LAK on r2SCAN geometries gives an O atom (bonded to 1 In, 1 Ga and 1 Zn; 3.99 Å from the defect) at an O vacancy holding one H (charge -1; as H on metal; the missing O was bonded to 2 In, 1 Ga and 1 Zn; nearest metals In at 1.3 Å, In at 2.1 Å, Ga at 2.3 Å, Zn at 2.7 Å and Ga at 3.4 Å) in amorphous InGaZnO<sub>4</sub> generated with a cooling rate of 3 K/ps (remark: such values missed their lab check; a learned potential made the glass; metals trap two of the electrons, and in HSE06 such forms are almost never as stable as charge +1) a quadrupole coupling C_Q of ¹⁷O of 3.47 MHz.